We ran the filling of voids (r2SCAN) on ZnPSe2S [C2/m, #12] (element: Zn) and found that its zinc atoms accommodated per host formula unit is 1.